Simulation summary

[Meep, on r2SCAN+rVV10] VCrB8 (space group P2/m): wire grid polarizer contrast ratio at 248 nm = 37.0 dB, wire-grid polarizer transmittance at 248 nm = 43 %
[Meep, on r2SCAN] SnTaS2 (space group #187): wire grid polarizer contrast ratio at 248 nm = 57.8 dB, wire-grid polarizer transmittance at 248 nm = 41 %